Calculated properties

r2SCAN ΔSCF on r2SCAN+rVV10 geometries gives a C atom (in C10H10Ni; bonded to H and 2 C, and to Si of the surface) of reacted NiCp2 (turned into C11H13Ni (with CH3 from the slab, on Si)) on low-cristobalite SiO2 (101) facet carrying trimethylsilyloxy groups at 2.4/nm² and OH at 2.4/nm² (coverage 0.61 per nm²) (remark: not checked against measurements; one of several forms of this termination; other products may be lower) a C 1s binding energy shift relative to C bonded to 4 H in gas-phase CH4 of -2.32 eV, a C 1s XPS shift due to initial-state effects, relative to C with 4 bonded H neighbors in CH4 vapor of 0.05 eV and a final-state effect on the C 1s core-electron binding energy shift from C bonded to 4 H in gaseous CH4 of -2.37 eV.

RPBE ΔSCF on r2SCAN+rVV10 geometries predicts that a C atom (bonded to 3 H and C; one of 8 alike) of intact adsorbed Hf(OiPr)4 on adsorbate-free Mo (110) facet (coverage 0.65 per nm²) (remark: not checked against measurements) has a core-level C 1s binding-energy shift (relative to C bonded to 3 H and C in gaseous Hf(OiPr)4, after adding the adsorbate-free surface's work function) of -0.79 eV.

PBEsol ΔSCF on r2SCAN+rVV10 geometries gives a C atom (in CO; bonded to O, and to 3 Cu of the surface) of the adsorbed product of the step Ni(CO)4 → Ni(CO)3* + CO* on adsorbate-free Cu (111) facet (coverage 1.14 per nm²) (remark: not checked against measurements; the product may have lower forms) a C 1s CLS with the bare substrate's work function added, vs. gaseous Ni(CO)4 (C site bonded to O and Ni) of -3.34 eV.

r2SCAN ΔSCF on r2SCAN+rVV10 geometries gives a C atom (bonded to H and 2 C; one of 2 alike) of intact adsorbed thiophene on bare (-111) surface of monoclinic HfO2 (coverage 0.76 per nm²) (remark: not checked against measurements) a core-level C 1s binding-energy shift (relative to C bonded to H and 2 C in gaseous thiophene) of -0.15 eV, an initial-state part of the C 1s shift (relative to C bonded to H and 2 C in gaseous thiophene) of 1.07 eV and a final-state (screening) part of the C 1s shift (relative to C bonded to H and 2 C in gaseous thiophene) of -1.22 eV.

RPBE ΔSCF on r2SCAN+rVV10 geometries gives a C atom (in C14H18Ru; bonded to 3 C and Ru) of reacted Ru(EtCp)2 (rearranged) on adsorbate-free Ru (0001) facet (coverage 0.99 per nm²) (remark: not checked against measurements; other products may be lower; a charge-transfer final state, so the main line may lie higher) a core-level C 1s binding-energy shift (relative to C bonded to 3 C and Ru in gaseous Ru(EtCp)2, after adding the adsorbate-free surface's work function) of -0.35 eV.